compound & space group & system & method & remark & result & lab value \\
\hline
PtAg15 & P-6m2 & - & EAM (force field) & - & C44 23.60 GPa; Poisson's ratio from the Hill-averaged bulk and shear moduli 0.355; longitudinal sound velocity v_l (polycrystalline) 3.595 km s⁻¹; shear sound speed (polycrystalline) 1.704 km s⁻¹; Debye temperature from elastic constants 222.2 K & - \\
Ta2Cd & I4/mmm, no. 139 & - & DFT-PBEsol & - & C44 92.23 GPa & - \\
Ni3Sn & I4/mmm, no. 139 & - & PET-OMat-S (machine-learned potential) & - & C44 84.16 GPa; Poisson's ratio from the Hill-averaged bulk and shear moduli 0.347; longitudinal sound velocity v_l (polycrystalline) 5.003 km s⁻¹; shear sound speed (polycrystalline) 2.421 km s⁻¹; Debye temperature from elastic constants 345.2 K & - \\
NaGeP & P63mc, no. 186 & - & PET-MAD-S 1.6 (machine-learned potential) & - & C44 20.42 GPa; Poisson's ratio from the Hill-averaged bulk and shear moduli 0.226; longitudinal sound velocity v_l (polycrystalline) 4.971 km s⁻¹; shear sound speed (polycrystalline) 2.957 km s⁻¹; Debye temperature from elastic constants 351.4 K & - \\
In2Se & P-3m1, no. 164 & - & MACE-MPA-0 (machine-learned potential) & - & C44 21.84 GPa; Poisson's ratio from the Hill-averaged bulk and shear moduli 0.243; longitudinal sound velocity v_l (polycrystalline) 2.559 km s⁻¹; shear sound speed (polycrystalline) 1.492 km s⁻¹; Debye temperature from elastic constants 161.1 K & - \\
CoAgAl5 & R3m, no. 160 & - & EAM (force field) & doubtful: it relaxed to a cell whose proportions differ from the given one's by over 8% & C44 30.34 GPa; Poisson's ratio from the Hill-averaged bulk and shear moduli 0.338; longitudinal sound velocity v_l (polycrystalline) 5.590 km s⁻¹; shear sound speed (polycrystalline) 2.767 km s⁻¹; Debye temperature from elastic constants 368.3 K & - \\
Mg4GaIn5 & P4/mmm & - & SevenNet-0 (machine-learned potential) & - & C44 2.22 GPa; Poisson's ratio from the Hill-averaged bulk and shear moduli 0.464; longitudinal sound velocity v_l (polycrystalline) 2.893 km s⁻¹; shear sound speed (polycrystalline) 0.752 km s⁻¹; Debye temperature from elastic constants 88.90 K & - \\
IrPdGe2Si2 & R-3m, no. 166 & - & MACE-MPA-0 (machine-learned potential) & - & C44 16.13 GPa; Poisson's ratio from the Hill-averaged bulk and shear moduli 0.442; longitudinal sound velocity v_l (polycrystalline) 4.442 km s⁻¹; shear sound speed (polycrystalline) 1.436 km s⁻¹; Debye temperature from elastic constants 189.4 K & - \\
Lu3Zn4Si2 & P-62m & - & PET-OMAD-S (machine-learned potential) & - & C44 76.58 GPa; Poisson's ratio from the Hill-averaged bulk and shear moduli 0.241; longitudinal sound velocity v_l (polycrystalline) 4.349 km s⁻¹; shear sound speed (polycrystalline) 2.541 km s⁻¹; Debye temperature from elastic constants 323.6 K & - \\
Fr3Cs2AgSbP & R3m & - & PET-MAD-S 1.6 (machine-learned potential) & - & C44 0.42 GPa; Poisson's ratio from the Hill-averaged bulk and shear moduli 0.430 & - \\
CsCuBr3 & I4/mmm & - & PET-OMat-S (machine-learned potential) & - & C44 6.06 GPa; Poisson's ratio from the Hill-averaged bulk and shear moduli 0.312; longitudinal sound velocity v_l (polycrystalline) 1.950 km s⁻¹; shear sound speed (polycrystalline) 1.019 km s⁻¹; Debye temperature from elastic constants 105.8 K & - \\
Be3Hg3SeTe5 & P3m1, no. 156 & - & DFT (r2SCAN) & - & C44 16.86 GPa; Poisson's ratio from the Hill-averaged bulk and shear moduli 0.314; longitudinal sound velocity v_l (polycrystalline) 3.380 km s⁻¹; shear sound speed (polycrystalline) 1.761 km s⁻¹; Debye temperature from elastic constants 193.6 K & - \\
Nb3GaC2 & P63/mmc, no. 194 & - & PET-OMAD-S (machine-learned potential) & - & C44 135.2 GPa; Poisson's ratio from the Hill-averaged bulk and shear moduli 0.263; longitudinal sound velocity v_l (polycrystalline) 6.487 km s⁻¹; shear sound speed (polycrystalline) 3.678 km s⁻¹; Debye temperature from elastic constants 515.8 K & - \\
Ca2Ag8BiSb & P-4m2 & - & MACE-MPA-0 (machine-learned potential) & - & C44 21.95 GPa; Poisson's ratio from the Hill-averaged bulk and shear moduli 0.348; longitudinal sound velocity v_l (polycrystalline) 3.180 km s⁻¹; shear sound speed (polycrystalline) 1.534 km s⁻¹; Debye temperature from elastic constants 183.1 K & - \\
BaAu3Cu2 & P6/mmm, no. 191 & - & MACE-MPA-0 (machine-learned potential) & - & C44 33.13 GPa; Poisson's ratio from the Hill-averaged bulk and shear moduli 0.348; longitudinal sound velocity v_l (polycrystalline) 2.966 km s⁻¹; shear sound speed (polycrystalline) 1.432 km s⁻¹; Debye temperature from elastic constants 174.5 K & - \\
LiNbIrIn & F-43m, no. 216 & - & vdW-DF-C09 & - & C44 107.2 GPa; Poisson's ratio from the Hill-averaged bulk and shear moduli 0.308; longitudinal sound velocity v_l (polycrystalline) 5.124 km s⁻¹; shear sound speed (polycrystalline) 2.699 km s⁻¹; Debye temperature from elastic constants 358.5 K & - \\
TaB2 & R-3m, no. 166 & - & PET-OMat-S (machine-learned potential) & - & C44 226.1 GPa; Poisson's ratio from the Hill-averaged bulk and shear moduli 0.202; longitudinal sound velocity v_l (polycrystalline) 6.810 km s⁻¹; shear sound speed (polycrystalline) 4.164 km s⁻¹; Debye temperature from elastic constants 638.7 K & TaB2 (P6/mmm): Debye temperature 452 K (calorimetric, low-temperature heat capacity) \\
MnCN2 & P63/mmc & - & PET-OMat-S (machine-learned potential) & not the ground state & C44 32.65 GPa; Poisson's ratio from the Hill-averaged bulk and shear moduli 0.329 & - \\
HgCd4SSe4 & R3m, no. 160 & - & Stillinger-Weber (force field) & - & C44 27.16 GPa; Poisson's ratio from the Hill-averaged bulk and shear moduli 0.269; longitudinal sound velocity v_l (polycrystalline) 3.937 km s⁻¹; shear sound speed (polycrystalline) 2.214 km s⁻¹; Debye temperature from elastic constants 243.9 K & - \\
Zr4CuAl & P4/mmm, no. 123 & - & PET-OMat-S (machine-learned potential) & - & C44 64.63 GPa; Poisson's ratio from the Hill-averaged bulk and shear moduli 0.331; longitudinal sound velocity v_l (polycrystalline) 4.804 km s⁻¹; shear sound speed (polycrystalline) 2.414 km s⁻¹; Debye temperature from elastic constants 295.9 K & - \\
CrV2ZnN & P4/mmm, no. 123 & keeping the CrFe2ZnN lattice & SevenNet-0 (machine-learned potential) & - & C44 29.11 GPa; Poisson's ratio from the Hill-averaged bulk and shear moduli 0.416; longitudinal sound velocity v_l (polycrystalline) 7.793 km s⁻¹; shear sound speed (polycrystalline) 2.952 km s⁻¹; Debye temperature from elastic constants 451.1 K & - \\
Cd2SnS2Te & P-3m1, no. 164 & - & PET-OMAD-S (machine-learned potential) & - & C44 29.67 GPa; Poisson's ratio from the Hill-averaged bulk and shear moduli 0.327; longitudinal sound velocity v_l (polycrystalline) 3.880 km s⁻¹; shear sound speed (polycrystalline) 1.966 km s⁻¹; Debye temperature from elastic constants 229.6 K & - \\
Ti3Fe4Sn & P4/mmm, no. 123 & - & SevenNet-l3i5 (machine-learned potential) & - & C44 55.73 GPa; Poisson's ratio from the Hill-averaged bulk and shear moduli 0.360; longitudinal sound velocity v_l (polycrystalline) 6.205 km s⁻¹; shear sound speed (polycrystalline) 2.902 km s⁻¹; Debye temperature from elastic constants 409.4 K & - \\
SrInAlS4 & P4/nbm & - & PET-OMat-S (machine-learned potential) & - & C44 13.01 GPa; Poisson's ratio from the Hill-averaged bulk and shear moduli 0.274; longitudinal sound velocity v_l (polycrystalline) 4.080 km s⁻¹; shear sound speed (polycrystalline) 2.275 km s⁻¹; Debye temperature from elastic constants 254.2 K & - \\
Hf3NbFe4 & P4/mmm, no. 123 & - & DFT-PBEsol & - & C44 60.87 GPa; Poisson's ratio from the Hill-averaged bulk and shear moduli 0.330; longitudinal sound velocity v_l (polycrystalline) 4.923 km s⁻¹; shear sound speed (polycrystalline) 2.482 km s⁻¹; Debye temperature from elastic constants 338.9 K & - \\
NbTa2SiC4 & P3m1, no. 156 & - & PET-MAD-S 1.6 (machine-learned potential) & - & C44 83.25 GPa; Poisson's ratio from the Hill-averaged bulk and shear moduli 0.318; longitudinal sound velocity v_l (polycrystalline) 6.275 km s⁻¹; shear sound speed (polycrystalline) 3.244 km s⁻¹; Debye temperature from elastic constants 457.8 K & - \\
InGa4PSb4 & I-4, no. 82 & - & MACE-MPA-0 (machine-learned potential) & - & C44 36.04 GPa; Poisson's ratio from the Hill-averaged bulk and shear moduli 0.279; empirically predicted hardness H_V 3.869 GPa; longitudinal sound velocity v_l (polycrystalline) 3.978 km s⁻¹; shear sound speed (polycrystalline) 2.204 km s⁻¹; Debye temperature from elastic constants 238.8 K & - \\
CaFePdGe2 & I-4m2, no. 119 & - & DFT-PBEsol & not the ground state & C44 47.38 GPa; maximum site-projected spin moment 1.666 μB & - \\
Co8Pt & I4/mmm & - & MEAM (force field) & - & C44 99.58 GPa; Poisson's ratio from the Hill-averaged bulk and shear moduli 0.322; longitudinal sound velocity v_l (polycrystalline) 5.434 km s⁻¹; shear sound speed (polycrystalline) 2.784 km s⁻¹; Debye temperature from elastic constants 408.9 K & - \\
RhNi3Al4 & P4/mmm, no. 123 & - & PET-OMat-S (machine-learned potential) & - & C44 115.0 GPa; Poisson's ratio from the Hill-averaged bulk and shear moduli 0.333; longitudinal sound velocity v_l (polycrystalline) 6.189 km s⁻¹; shear sound speed (polycrystalline) 3.098 km s⁻¹; Debye temperature from elastic constants 446.2 K & - \\
GeGaPSe & P3m1 & - & BLYP+D3 & - & C44 18.90 GPa; Poisson's ratio from the Hill-averaged bulk and shear moduli 0.222 & - \\
HgZn4S5 & I-4, no. 82 & - & Stillinger-Weber (force field) & - & C44 28.07 GPa; Poisson's ratio from the Hill-averaged bulk and shear moduli 0.365; longitudinal sound velocity v_l (polycrystalline) 4.812 km s⁻¹; shear sound speed (polycrystalline) 2.221 km s⁻¹; Debye temperature from elastic constants 271.0 K & - \\